Simulation summary

Task: estimate the HSE06 ΔSCF on HSE06+D3(BJ) geometries result for an Al atom (bonded to 3 O at 1.68 to 1.81 Å and 1 S at 2.41 Å; bonded to the added S; 2.0 Å into the amorphous Al2O3 from the interface) at S on O's site (charge +2; 0.6 Å into the amorphous Al2O3 from the interface) in a stack of amorphous Al2O3/monolayer MoS2 stack (remark: atoms' shifts narrowly missed their lab check; one small model of the interface; includes a wider rearrangement of the stack; atoms move off their sites; the frozen core made Al's shifts 12% off in test molecules).
Answer: ΔEB(Al 2p) relative to the same atom in the defect-free system 0.97 eV

Task: estimate the PBEsol ΔSCF on r2SCAN geometries result for oxygen replacing nitrogen next to germanium replacing aluminum in wurtzite AlN (charge -2, atom: Al with 1 O at 1.78 Å and 3 N at 1.88 Å, 1.8 Å from the defect) (remark: such values missed their lab check, which had only other elements).
Answer: change in aluminum 2p binding energy from its perfect-crystal value -0.44 eV

Q: What does PBEsol ΔSCF on r2SCAN geometries give for Ca on Al's site next to La on Al's site in alpha-Al2O3 in R-3c (charge -1, atom: Al with 6 O at 1.78 to 2.04 Å, 3.0 Å from the defect) (remark: such values missed their lab check, which had only other elements)?
A: The change in aluminum 2p binding energy from its perfect-crystal value is -0.61 eV.

Q: What does r2SCAN ΔSCF give for Al on Zr's site next to Al on Zr's site in monoclinic ZrO2 in P21/c (charge -2, atom: Al with 6 O at 1.87 to 2.26 Å, part of the defect) (remark: such values missed their lab check, which had only other elements)?
A: The ΔEB(Al 2p) relative to Al_Zr (q = -1) is -0.40 eV, the initial-state contribution to the Al 2p core-level shift relative to substitutional Al on the Zr site in charge state -1 is -0.43 eV and the core-hole screening contribution to the Al 2p binding-energy shift with respect to substitutional Al_Zr with charge -1 is 0.03 eV.

Q: What does r2SCAN ΔSCF on HSE06 geometries give for an Al atom (bonded to 1 H at 1.68 Å and 4 O at 1.78 to 1.96 Å; bonded to the added H; 1.6 Å into the amorphous Al2O3 from the interface) at interstitial H (charge -1; 2.2 Å into the amorphous Al2O3 from the interface) in a stack of Al2O3 on SiO2 (both amorphous) (remark: atoms' shifts narrowly missed their lab check; one small model of the interface; includes a wider rearrangement of the stack; the frozen core made Al's shifts 12% off in test molecules)?
A: The ΔEB(Al 2p) relative to the same atom in the defect-free system is -0.79 eV.

Q: What does HSE06 ΔSCF give for an Al atom (bonded to 1 O at 1.80 Å and 3 N at 1.85 to 1.88 Å; bonded to the added O; 1.5 Å into the Al0.25Ga0.75N from the interface at the N face (000-1) of Al0.25Ga0.75N) at an N dangling bond (backed by two Ga and one Al) with O in place of the N (charge 0; 1.1 Å into the Al0.25Ga0.75N from the interface at the N face (000-1) of Al0.25Ga0.75N) in a stack of Al0.25Ga0.75N with SiO2 films on its polar faces (remark: atoms' shifts narrowly missed their lab check; one small model of the interface; the frozen core made Al's shifts 12% off in test molecules)?
A: The ΔEB(Al 2p) relative to the same atom in the defect-free system is 0.23 eV.

Q: What does r2SCAN ΔSCF give for fluorine replacing oxygen next to aluminum replacing zirconium in HfZrO4 in Pc (polar orthorhombic phase, Hf and Zr in alternate (001) planes, charge -2, on the O site with 2 Zr at 2.04 to 2.16 Å and 1 Hf at 2.13 Å, atom: Al with 5 O at 1.90 to 1.99 Å and 1 F at 1.92 Å, part of the defect) (remark: such values missed their lab check, which had only other elements)?
A: The ΔEB(Al 2p) relative to Al_Hf (q = -1) is 0.04 eV, the initial-state contribution to the Al 2p core-level shift relative to substitutional Al on the Hf site in charge state -1 is -0.02 eV and the core-hole screening contribution to the Al 2p binding-energy shift with respect to substitutional Al_Hf with charge -1 is 0.06 eV.

Task: estimate the PBEsol ΔSCF on r2SCAN geometries result for Mg on Al's site next to N on O's site in rhombohedral LaAlO3 in R-3c (charge +2, atom: Al with 4 O at 1.72 to 1.96 Å and 1 N at 1.84 Å, 1.8 Å from the defect) (remark: such values missed their lab check, which had only other elements).
Answer: change in aluminum 2p binding energy from its perfect-crystal value 0.16 eV

Task: estimate the PBEsol ΔSCF on HSE06 geometries result for an Al atom (bonded to 4 O at 1.79 to 1.89 Å and 1 F at 1.83 Å; bonded to the added F; 1.4 Å into the amorphous Al2O3 from the interface) at a Ga dangling bond (backed by three As) with added F (charge 0; 0.6 Å into the In0.5Ga0.5As from the interface) in a stack of Al2O3 on In0.5Ga0.5As(110) (remark: atoms' shifts narrowly missed their lab check; one small model of the interface; the alloy is an ordered stand-in; the frozen core made Al's shifts 12% off in test molecules).
Answer: ΔBE(Al 2p) vs. the interior mean of defect-free amorphous Al2O3 -0.24 eV, initial-state term of the Al 2p XPS chemical shift, measured from the mean peak position within the amorphous Al2O3 layer of the model without the defect -0.06 eV and final-state term in ΔEB(Al 2p), taking the interior mean of the defect-free amorphous Al2O3 as zero -0.18 eV

Q: What does r2SCAN ΔSCF on HSE06 geometries give for an Al atom (bonded to 5 O at 1.80 to 1.90 Å; 2.3 Å from the defect's centre; 0.8 Å into the amorphous Al2O3 from the interface) at an O vacancy (charge 0; at the interface) in a stack of orthorhombic Hf0.5Zr0.5O2(100) on amorphous Al2O3 (remark: atoms' shifts narrowly missed their lab check; one small model of the interface; the alloy is an ordered stand-in; the frozen core made Al's shifts 12% off in test molecules)?
A: The ΔEB(Al 2p) relative to the same atom in the defect-free system is -0.08 eV.

Q: What does PBEsol ΔSCF on HSE06 geometries give for an Al atom (bonded to 5 O at 1.80 to 2.01 Å; 3.2 Å from the defect's centre; 1.8 Å into the amorphous Al2O3 from the interface) at an O vacancy (charge +2; 2.1 Å into the amorphous Al2O3 from the interface) in a stack of Al2O3 on In3GaZn2O8 (both amorphous) (remark: atoms' shifts narrowly missed their lab check; one small model of the interface; includes a wider rearrangement of the stack; atoms move off their sites; the frozen core made Al's shifts 12% off in test molecules)?
A: The ΔEB(Al 2p) relative to the same atom in the defect-free system is 0.98 eV, the Al 2p chemical shift due to initial-state effects, relative to the same atom in the defect-free system is 1.09 eV and the final-state relaxation contribution to the Al 2p BE shift vs. the same atom with no defect is -0.11 eV.

Task: estimate the r2SCAN ΔSCF on HSE06 geometries result for an Al atom (bonded to 5 O at 1.75 to 2.06 Å; 2.1 Å from the defect's centre; 5.1 Å into the amorphous Al2O3 from the interface) at an O vacancy (charge +2; 4.3 Å into the amorphous Al2O3 from the interface) in a stack of Al2O3 on InGaZnO4 (both amorphous) (remark: atoms' shifts narrowly missed their lab check; one small model of the interface; includes a wider rearrangement of the stack; the frozen core made Al's shifts 12% off in test molecules).
Answer: ΔEB(Al 2p) relative to the same atom in the defect-free system 1.00 eV

Task: estimate the PBEsol ΔSCF on r2SCAN geometries result for Al on Hf's site next to W on Hf's site in monoclinic HfO2 in P21/c (charge +1, atom: Al with 6 O at 1.85 to 2.16 Å, part of the defect) (remark: such values missed their lab check, which had only other elements).
Answer: ΔEB(Al 2p) relative to Al_Hf (q = -1) 0.28 eV

Task: estimate the PBEsol ΔSCF on r2SCAN geometries result for an Al atom (bonded to 1 C at 2.17 Å, 5 Ti at 2.90 to 3.06 Å and 1 Hf at 3.33 Å; bonded to the added C; in the electrode's outer plane) at C on O's site (0.4 Å outside the electrode's outer plane) in a stack of HfO2 (amorphous) contacted on both sides by Ti3AlC(001) (remark: atoms' shifts narrowly missed their lab check; one small model of the interface; includes a wider rearrangement of the stack; atoms move off their sites; the stack's own moments are left out; the frozen core made Al's shifts 12% off in test molecules).
Answer: ΔEB(Al 2p) relative to the same atom in the defect-free system -0.19 eV, Al 2p chemical shift due to initial-state effects, relative to the same atom in the defect-free system -0.01 eV and final-state relaxation contribution to the Al 2p BE shift vs. the same atom with no defect -0.18 eV

Task: estimate the HSE06 ΔSCF result for an Al atom (bonded to 3 N at 1.89 to 1.95 Å; 1.8 Å from the defect's centre; 5.8 Å into the Al0.25Ga0.75N from the interface at the metal face (0001) of Al0.25Ga0.75N) at an N vacancy (charge 0; spin moment 1 μB; 5.8 Å into the Al0.25Ga0.75N from the interface at the N face (000-1) of Al0.25Ga0.75N) in a stack of Al0.25Ga0.75N with Si3N4 films on its polar faces (remark: atoms' shifts narrowly missed their lab check; one small model of the interface; the mean of any spin-split line; the frozen core made Al's shifts 12% off in test molecules).
Answer: Al 2p XPS peak shift towards higher binding energy from the mean peak position inside defect-free Al0.25Ga0.75N -0.04 eV

Q: What does HSE06 ΔSCF on r2SCAN geometries give for zirconium replacing indium next to aluminum replacing indium in bixbyite In2O3 (charge +1, on the In site with 6 O at 2.18 Å and the In site with 6 O at 2.13 to 2.23 Å, atom: Al with 6 O at 1.96 to 2.03 Å, part of the defect) (remark: such values missed their lab check, which had only other elements)?
A: The ΔEB(Al 2p) relative to Al_In (q = 0) is 0.34 eV.

Q: What does r2SCAN ΔSCF give for yttrium replacing lanthanum next to aluminum replacing lanthanum in A-La2O3 (charge 0, atom: Al with 4 O at 1.79 to 1.81 Å and 1 Y at 3.22 Å, part of the defect) (remark: such values missed their lab check, which had only other elements)?
A: The ΔEB(Al 2p) relative to Al_La (q = 0) is -0.01 eV, the initial-state contribution to the Al 2p core-level shift relative to substitutional Al on the La site in charge state 0 is -0.02 eV and the core-hole screening contribution to the Al 2p binding-energy shift with respect to substitutional Al_La with charge 0 is 0.01 eV.

Task: estimate the r2SCAN ΔSCF on HSE06 geometries result for an Al atom (bonded to 3 O at 1.79 to 1.93 Å; 1.7 Å from the defect's centre; 2.5 Å into the amorphous Al2O3 from the interface) at an O vacancy (charge 0; 1.9 Å into the amorphous Al2O3 from the interface) in a stack of a-Al2O3/β-Ga2O3(-201) (remark: atoms' shifts narrowly missed their lab check; one small model of the interface; the glass has partly ordered; the frozen core made Al's shifts 12% off in test molecules).
Answer: ΔEB(Al 2p) relative to the same atom in the defect-free system -0.86 eV

Task: estimate the r2SCAN ΔSCF result for boron replacing magnesium next to aluminum replacing magnesium in rock salt MgO (charge +2, atom: Al with 6 O at 1.92 to 2.05 Å, part of the defect) (remark: such values missed their lab check, which had only other elements).
Answer: ΔEB(Al 2p) relative to Al_Mg (q = +1) 0.06 eV, initial-state contribution to the Al 2p core-level shift relative to substitutional Al on the Mg site in charge state +1 0.04 eV and core-hole screening contribution to the Al 2p binding-energy shift with respect to substitutional Al_Mg with charge +1 0.02 eV

Task: estimate the HSE06 ΔSCF result for an Al atom (bonded to 4 O at 1.73 to 1.80 Å; 3.4 Å from the defect's centre; 2.3 Å into the amorphous Al2O3 from the interface) at an O vacancy (charge +2; 1.2 Å into the amorphous Al2O3 from the interface) in a stack of amorphous Al2O3 on amorphous InGa3Zn2O8 (remark: atoms' shifts narrowly missed their lab check; one small model of the interface; includes a wider rearrangement of the stack; atoms move off their sites; the frozen core made Al's shifts 12% off in test molecules).
Answer: ΔEB(Al 2p) relative to the same atom in the defect-free system 0.97 eV

Task: estimate the PBEsol ΔSCF on r2SCAN geometries result for an Al atom (bonded to 1 F at 1.71 Å and 3 O at 1.75 to 1.79 Å; bonded to the added F; 3.5 Å into the amorphous Al2O3 from the electrode's outer plane) at interstitial F (2.0 Å into the amorphous Al2O3 from the electrode's outer plane) in a stack of amorphous Al2O3 sandwiched between TaN(001) electrodes with 4.8 additional O atoms/nm² (remark: atoms' shifts narrowly missed their lab check; one small model of the interface; the stack has a lower, rebuilt form; the frozen core made Al's shifts 12% off in test molecules).
Answer: ΔEB(Al 2p) relative to the same atom in the defect-free system 0.49 eV, Al 2p chemical shift due to initial-state effects, relative to the same atom in the defect-free system 0.24 eV and final-state relaxation contribution to the Al 2p BE shift vs. the same atom with no defect 0.25 eV

Q: What does PBEsol ΔSCF on r2SCAN geometries give for an Al atom (bonded to 4 O at 1.75 to 1.88 Å and 1 H at 1.80 Å; bonded to the added H; 2.8 Å into the amorphous Al2O3 from the electrode's outer plane) at H on O's site (1.5 Å into the amorphous Al2O3 from the electrode's outer plane) in a stack of sandwich of non-crystalline Al2O3 between tungsten (110) slabs enriched in oxygen by 6.2 atoms per nm² (remark: atoms' shifts narrowly missed their lab check; one small model of the interface; the stack has a lower, rebuilt form; includes a wider rearrangement of the stack; atoms move off their sites; the shift's zero is unsure by a few tenths of an eV; the frozen core made Al's shifts 12% off in test molecules)?
A: The ΔEB(Al 2p) relative to the mean EB 3 to 5.5 Å from the metal in amorphous Al2O3 without the defect is -0.68 eV, the Al 2p initial-state BE shift relative to the average for atoms between 3 and 5.5 Å from the metal in pristine amorphous Al2O3 is -0.44 eV and the final-state component of the Al 2p CLS vs. the mean line in defect-free a-Al2O3 at 3–5.5 Å from the metal is -0.24 eV.

Q: What does PBEsol ΔSCF on HSE06 geometries give for an Al atom (bonded to 4 O at 1.70 to 1.94 Å; 3.1 Å from the defect's centre; 0.3 Å into the amorphous InGaZn4O7 from the interface) at an O vacancy (charge +2; 1.0 Å into the amorphous InGaZn4O7 from the interface) in a stack of Al2O3 on InGaZn4O7 (both amorphous) (remark: atoms' shifts narrowly missed their lab check; one small model of the interface; includes a wider rearrangement of the stack; the frozen core made Al's shifts 12% off in test molecules)?
A: The ΔEB(Al 2p) relative to the same atom in the defect-free system is 0.38 eV, the Al 2p chemical shift due to initial-state effects, relative to the same atom in the defect-free system is 0.37 eV and the final-state relaxation contribution to the Al 2p BE shift vs. the same atom with no defect is 0.01 eV.

Q: What does r2SCAN ΔSCF on HSE06 geometries give for an Al atom (bonded to 2 O at 1.77 to 1.79 Å, 1 C at 1.97 Å and 1 Al at 2.59 Å; 2.0 Å from the defect's centre; 1.1 Å into the amorphous Al2O3 from the interface at the C face (000-1) of 4H-SiC) at an O vacancy (charge -1; spin moment 1 μB; 1.8 Å into the amorphous Al2O3 from the interface at the C face (000-1) of 4H-SiC) in a stack of Al2O3-covered 4H-SiC(0001) (remark: atoms' shifts narrowly missed their lab check; one small model of the interface; the mean of any spin-split line; the frozen core made Al's shifts 12% off in test molecules)?
A: The ΔBE(Al 2p) vs. the interior mean of defect-free amorphous Al2O3 is -2.10 eV.